{"formula": "1T-VTe2", "sg": "P-3m1, trigonal", "xc": "DFT-LDA", "lowest zone-center optical phonon frequency (negative if imaginary) [cm^-1]": 111.3}
{"formula": "CsNaNiF6", "sg": "F-43m, cubic", "xc": "GGA-PBEsol", "lowest zone-center optical phonon frequency (negative if imaginary) [cm^-1]": -82.03}
{"formula": "PtNi3GeSi3", "sg": "Pm", "xc": "MACE-MPA-0 (machine-learned potential)", "lowest zone-center optical phonon frequency (negative if imaginary) [cm^-1]": 98.00}
{"formula": "hcp Ag", "sg": "P63/mmc", "case": "+2.4% biaxial strain in the (10-10) plane, other dimensions held", "xc": "EAM (force field)", "lowest zone-center optical phonon frequency (negative if imaginary) [cm^-1]": 66.24}
{"formula": "Si2GeSn", "sg": "Pm, monoclinic", "case": "(010) in-plane biaxial strain of +4.5%, no out-of-plane cell relaxation", "xc": "GGA-PBE", "lowest zone-center optical phonon frequency (negative if imaginary) [cm^-1]": 52.76}
{"formula": "Al3InAs4", "sg": "P-43m, cubic", "case": "keeping the InGa3As4 lattice", "xc": "PBE+D3", "lowest zone-center optical phonon frequency (negative if imaginary) [cm^-1]": 67.52}
{"formula": "MgGeN2", "sg": "R-3m, rhombohedral", "xc": "PET-OMat-S+D3(BJ) (machine-learned potential)", "lowest zone-center optical phonon frequency (negative if imaginary) [cm^-1]": 215.5}
{"formula": "HfSSe", "sg": "C2/m", "case": "at 4.5 GPa", "xc": "PET-MAD-S 1.6+D3(BJ) (machine-learned potential)", "lowest zone-center optical phonon frequency (negative if imaginary) [cm^-1]": 58.44}
{"formula": "InS", "sg": "I4/mcm", "xc": "PET-OMAD-S (machine-learned potential)", "lowest zone-center optical phonon frequency (negative if imaginary) [cm^-1]": -45.39}
{"formula": "NbCoNiAl", "sg": "P4mm, tetragonal", "xc": "GGA-PBE", "lowest zone-center optical phonon frequency (negative if imaginary) [cm^-1]": 155.2}
{"formula": "GaInAsSb", "sg": "R3m, rhombohedral", "xc": "PET-MAD-S 1.6 (machine-learned potential)", "lowest zone-center optical phonon frequency (negative if imaginary) [cm^-1]": 47.11}
{"formula": "PtCu", "sg": "P4/mmm, tetragonal", "case": "at 6 GPa", "xc": "GGA-PBEsol", "lowest zone-center optical phonon frequency (negative if imaginary) [cm^-1]": 181.0}
{"formula": "La2NiTiO6", "sg": "P4/mmm, tetragonal", "xc": "PET-OMat-S (machine-learned potential)", "lowest zone-center optical phonon frequency (negative if imaginary) [cm^-1]": -102.7}
{"formula": "rhombohedral Al4C3", "sg": "R-3m, rhombohedral", "xc": "vdW-DF", "lowest zone-center optical phonon frequency (negative if imaginary) [cm^-1]": 172.5}
{"formula": "rock-salt ZnO", "sg": "Fm-3m", "case": "+1.5% biaxial strain in the (001) plane", "xc": "GGA-PBE", "lowest zone-center optical phonon frequency (negative if imaginary) [cm^-1]": 154.1, "relative permittivity εr (electronic contribution, averaged over directions)": 5.595, "measured": "unstrained ZnO (wurtzite, P63mc): electronic permittivity 3.7 (298 K)"}
{"formula": "ZrMoN2", "sg": "P-3m1, trigonal", "xc": "GGA-PBEsol", "lowest zone-center optical phonon frequency (negative if imaginary) [cm^-1]": 178.3}
{"formula": "SrZrPd4Si4", "sg": "P4mm, tetragonal", "xc": "MACE-MPA-0 (machine-learned potential)", "lowest zone-center optical phonon frequency (negative if imaginary) [cm^-1]": 44.75}
{"formula": "silver subfluoride (Ag2F)", "sg": "P-3m1", "xc": "GGA-PBE", "lowest zone-center optical phonon frequency (negative if imaginary) [cm^-1]": 77.38}
{"formula": "AgCoO2", "sg": "R-3m", "xc": "GGA-PBE", "lowest zone-center optical phonon frequency (negative if imaginary) [cm^-1]": 83.14}
{"formula": "TaNbP2", "sg": "Imm2, orthorhombic", "case": "-2% (010) biaxial strain", "xc": "PET-MAD-S 1.6 (machine-learned potential)", "lowest zone-center optical phonon frequency (negative if imaginary) [cm^-1]": 156.4}
{"formula": "LaB5C", "sg": "P4mm", "xc": "MACE-MPA-0 (machine-learned potential)", "lowest zone-center optical phonon frequency (negative if imaginary) [cm^-1]": 161.4}
{"formula": "CaGaSiH", "sg": "P3m1, trigonal", "case": "keeping the CaGaGeH lattice", "xc": "r2SCAN meta-GGA", "lowest zone-center optical phonon frequency (negative if imaginary) [cm^-1]": 146.1}
{"formula": "TiO2", "sg": "Fm-3m, cubic", "case": "keeping the ZrO2 lattice", "xc": "GGA-PBE", "lowest zone-center optical phonon frequency (negative if imaginary) [cm^-1]": -263.3}
{"formula": "LuBi2O4Cl", "sg": "P4/mmm, tetragonal", "case": "-0.5% (001) biaxial strain", "xc": "GGA-PBE", "lowest zone-center optical phonon frequency (negative if imaginary) [cm^-1]": 54.57, "relative permittivity εr (electronic contribution, averaged over directions)": 5.433}